VMnRu2 [Fm-3m]
functional: r²SCAN
ΔH_f: -0.29 eV/atom

SrPbTi2O6 [Pmc21]
functional: r²SCAN
density: 6.59 g/cc
energy above the convex hull of competing phases: 8 meV atom⁻¹
cohesive energy: 6.09 eV/atom

Cu2P [Fm-3m]
functional: a learned potential, Reuss's bound at 300 K, on a structure that the potential relaxed and DFT didn't
Reuss bulk modulus at 300 K from a machine-learning interatomic potential: 118.3 GPa

FeRh3 [P63/mmc]
functional: r²SCAN
magnetic moment per atom: 0.00 μB per atom

SrIF [Pnma]
functional: HSE
calculated band gap: 5.18 eV

rock salt KCl(110) surface [Fm-3m]
functional: r2SCAN+rVV10
specific surface energy: 0.31 J/m^2
measured: KCl (Fm-3m): surface energy = 0.11 J/m² (298 K)

CsMoAsO6 [Pnma]
functional: r²SCAN
magnetic moment per atom: 0.00 μB per atom

SrAg2GeSe4 [I222]
functional: r2SCAN+rVV10
density: 5.72 g/cc
cohesive energy: 3.68 eV/atom

Li4CaAs2 [P63/mmc], temperature: 600, doping: 20
functional: r2SCAN with spin-orbit coupling
transport effective mass of electrons for n = 10²⁰ cm⁻³ at 600 K: 0.73 m_e
peak thermoelectric power factor (PF) for electrons at 600 K with a constant relaxation time of 10 fs: 34.0 μW/(cm K²)
best-axis power factor S²σ at optimal electron doping at 600 K for a relaxation time of 10 fs: 53.4 μW/(cm K²)
transport effective mass of holes for p = 10²⁰ cm⁻³ at 600 K: 0.87 m_e
(S²σ)_max for hole doping (CRTA, τ = 10 fs, T = 600 K): 15.4 μW/(cm K²)
(S²σ)_max for hole doping along the highest-PF axis (CRTA, τ = 10 fs, T = 600 K): 19.0 μW/(cm K²)

(NO)(PF6) [R3]
functional: optB86b-vdW
ΔH_f: -2.00 eV/atom

HfB [Cmcm]
functional: anisotropic Eliashberg theory in PBEsol
T_c obtained by solving the anisotropic Eliashberg equations: 0.3 K
measured: HfB (phase not stated): superconducting temperature = 3.1 K

Hg2Sn3S8 [R-3m]
functional: r2SCAN+rVV10
static relative permittivity: 15.7

Ba3Pd2Bi2S [P63/mmc]
functional: r²SCAN
density: 6.90 g/cc
energy above the convex hull of competing phases: 16 meV atom⁻¹
cohesive energy: 3.96 eV/atom
total density of states (TDOS) at E_F: 0.51 per eV per atom

WMoSe4 [Pmm2]
functional: r2SCAN+D4 with independent particles and r2SCAN+D4's gap, where absorption reaches 1 per μm
remark: by direct transitions alone, 0.19 eV above the indirect gap
threshold energy hν for an absorption coefficient of 1 per micron: 1.54 eV

AuGa2Al3 [P4/nmm], spin-unpolarized
functional: r²SCAN
ΔH_f: -0.15 eV/atom

KAlTe2 [C2/c]
functional: r2SCAN+rVV10
minimum optical phonon frequency at q = 0: -20 1/cm
top of the phonon spectrum at Γ with the LO–TO correction applied: 357 1/cm